Simulation summary

crystal  space group  system  method  remark  result
(010)-oriented orthorhombic NiGe surface  No. 62  3.4 Å film  LDA  doubtful: it includes the strain energy of another functional's geometry  surface energy 1.62 J/m2
(10-10)-oriented LiOsF6 surface  No. 148  4.6 Å film  r2SCAN  -  ionization energy 7.99 eV